DFT results

Q: What does LDA give for a neutral Pd vacancy (next to 8 Pd and 4 Zr) in LaZrPd6 (P4/mmm) (32-atom cell)?
A: The N(E) within ~0.4 eV of E_F is 0.207 states/eV per atom.

Q: What does LDA give for Au8Sn (I4/mmm)?
A: The N(E) within ~0.4 eV of E_F is 0.338 states/eV per atom.